Simulation summary

Ti-substituted Hf0.5Zr0.5O2 with the tetragonal P42/nmc structure and an Ti cation fraction of 6.25%, fully relaxed Hf15Zr15Ti2O64 supercell, one special quasi-random structure by r²SCAN (remark: not checked against measurements; the tetragonal cell has distorted in this method) -> calculated band gap (counting any defect levels) 3.79 eV
layered hexagonal GaN alloyed with Sc (25% of the cation sublattice), flat layers imposed, in-plane lattice fixed to that of wurtzite (0001) at +3% biaxial strain, one Ga36Sc12N48 special quasirandom structure by r2SCAN+rVV10 (remark: the same calculation in HSE06 missed its lab check) -> calculated band gap (counting any defect levels) 2.13 eV
180° domain wall on the (11-20) plane in wurtzite InN, armchair IDB, ε_11 = ε_22 = +4% (3 = polar axis) by r2SCAN+rVV10 (remark: not checked against measurements; one structure has almost no gap; small changes of the gap are unreliable) -> calculated band gap (of a single domain, on the supercell's k-mesh) 0.13 eV, calculated band gap (with the walls, on the supercell's k-mesh) 0.05 eV, valence band edge relative to a single domain's 0.06 eV, conduction band edge relative to a single domain's -0.03 eV
antipolar orthorhombic (Pbca) ZrO2 with La on 12.5% of the cation sites and compensating vacancies on 3.12% of the O sites, with the dopants clustered on neighbouring sites, stress-free, Zr28La4O62 cell by HSE06 on r2SCAN+rVV10 geometries (remark: not checked against measurements) -> calculated band gap (counting any defect levels) 5.12 eV
Mg-doped wurtzite ZnO with Mg on 33.3% of cation sites, (0001) film, biaxial strain ε = +1%, one quasi-random cation arrangement in a Zn32Mg16O48 cell by HSE06 on r2SCAN+rVV10 geometries (remark: this method missed its lab check) -> calculated band gap (counting any defect levels) 3.32 eV
TiO2:Al (rutile, 2 Al_Ti + 1 V_O in 8 f.u.), lowest-energy configuration in the search, zero-stress geometry, symmetry Cm by DD-PBE0 on r2SCAN+rVV10 geometries (remark: not checked against measurements; a lower form of the rutile cell exists) -> calculated band gap 3.78 eV
germanium-alloyed rutile TiO2 containing 1 Ge in place of Ti per 8 formula units, coherent (101) epitaxy on IrO2, no misfit relaxation, film symmetry P-1 by HSE06 on r2SCAN+rVV10 geometries (remark: not checked against measurements) -> calculated band gap 3.49 eV
antipolar orthorhombic (Pbca) Hf0.5Zr0.5O2 doped with 6.25 cat.% Ce, +2% biaxial strain relative to the polar phase's (111) plane, lowest-energy orientation for this phase, one Hf15Zr15Ce2O64 SQS cell by GGA-PBEsol (remark: not checked against measurements) -> calculated band gap (counting any defect levels) 2.08 eV
wurtzite AlN co-doped with Zn (8.33% of cation sites) and Si (8.33% of cation sites), fully relaxed Al40Zn4Si4N48 supercell, one special quasi-random structure by r2SCAN+rVV10 (remark: the same calculation in HSE06 missed its lab check) -> calculated band gap (counting any defect levels) 3.85 eV
polar orthorhombic Hf0.5Zr0.5O2 (space group 29) with cation-site Fe at 6.25% and compensating O vacancies on 1.56% of the O sublattice, fully relaxed Hf15Zr15Fe2O63 supercell, one special quasi-random structure by GGA-PBEsol (remark: not checked against measurements) -> calculated band gap (counting any defect levels) 0.91 eV
P21/c monoclinic phase of ZrO2 with Ge dopants occupying 6.25% of cation sites, -2% biaxial strain relative to the polar phase's (111) plane, lowest-energy orientation for this phase, one Zr30Ge2O64 SQS cell by GGA-PBEsol (remark: not checked against measurements; the monoclinic phase is strongly distorted) -> calculated band gap (counting any defect levels) 3.85 eV
polar orthorhombic (Pca21) ZrO2, (001)-oriented layer strained biaxially by -3%, whole-crystal polarization flip by way of the tetragonal polymorph by HSE06 on r2SCAN+rVV10 geometries -> calculated band gap (at the transition state) 5.77 eV
P21/c monoclinic phase of Hf0.5Zr0.5O2 with Ti dopants occupying 6.25% of cation sites, 0% biaxial strain relative to the polar phase's (111) plane, lowest-energy orientation for this phase, one Hf15Zr15Ti2O64 SQS cell by GGA-PBEsol (remark: not checked against measurements; the monoclinic phase is strongly distorted) -> calculated band gap (counting any defect levels) 3.29 eV
pyrite-type PtP2 (Pa-3) by rev-vdW-DF2 (remark: on a k-mesh that can miss the band edges) -> calculated band gap 1.04 eV
Y-doped wurtzite Ga0.75Sc0.25N with Y on 16.7% of cation sites, fully relaxed Ga28Sc12Y8N48 supercell, one special quasi-random structure by HSE (remark: this method missed its lab check) -> calculated band gap (counting any defect levels) 3.37 eV
180° domain wall on the (11-20) plane in wurtzite GaN, armchair IDB, ε_11 = ε_22 = +4% (3 = polar axis) by HSE06 on r2SCAN+rVV10 geometries (remark: not checked against measurements; small changes of the gap are unreliable) -> calculated band gap (of a single domain, on the supercell's k-mesh) 2.65 eV, calculated band gap (with the walls, on the supercell's k-mesh) 2.63 eV, valence band edge relative to a single domain's 0.03 eV, conduction band edge relative to a single domain's 0.01 eV
tetragonal (P42/nmc) HfO2, clamped to the polar phase's (101) plane at +2% biaxial strain, in its own lowest orientation by r²SCAN (remark: not checked against measurements; the tetragonal cell is distorted, and is tetragonal only on average) -> calculated band gap 5.24 eV
perovskite compound SrZrO3, (001)-oriented film under -1% biaxial strain, space group P21/m by HSE06 on r2SCAN+rVV10 geometries (remark: not checked against measurements) -> calculated band gap 5.39 eV
polar orthorhombic (Pca21) HfO2 with Y on 6.25% of the cation sites, compensating vacancies on 1.56% of the O sites and uncompensated vacancies on 3.12% of the O sites, stress-free, one quasi-random Hf30Y2O61 cell by HSE06 on r2SCAN+rVV10 geometries (remark: not checked against measurements; an electronic state is unsure) -> calculated band gap (counting any defect levels) 1.51 eV
tetragonal (P42/nmc) Hf0.5Zr0.5O2:La with La at a cation-site fraction of 12.5% and compensating V_O at an O-site fraction of 3.12%, fully relaxed Hf14Zr14La4O62 supercell, one special quasi-random structure by r²SCAN (remark: not checked against measurements; the tetragonal cell is distorted, and is tetragonal only on average) -> calculated band gap (counting any defect levels) 4.40 eV
rock salt Al0.83Sc0.17N with Ga on 16.7% of the cation sites, stress-free, one quasi-random Al32Sc8Ga8N48 cell by r²SCAN (remark: the same calculation in HSE06 missed its lab check) -> calculated band gap (counting any defect levels) 2.77 eV
wurtzite AlN with Zn on 2.08% of the cation sites and O on 2.08% of the anion sites, fully relaxed Al47ZnN47O supercell, one special quasi-random structure by HSE (remark: this method missed its lab check) -> calculated band gap (counting any defect levels) 5.34 eV
non-polar orthorhombic (Pbcn) HfO2 with Ce on 6.25% of the cation sites, clamped to the polar phase's (001) plane at -2% biaxial strain, in its own lowest orientation, one quasi-random Hf30Ce2O64 cell by HSE06 on r2SCAN+rVV10 geometries (remark: not checked against measurements) -> calculated band gap (counting any defect levels) 4.25 eV
Pca2_1 Hf0.5Zr0.5O2:Si with 6.25% Si on the cation sublattice and 3.12% uncompensated O vacancies on the O sublattice, fully relaxed Hf15Zr15Si2O62 supercell, one special quasi-random structure by HSE (remark: not checked against measurements; the polar phase is strongly distorted) -> calculated band gap (counting any defect levels) 2.25 eV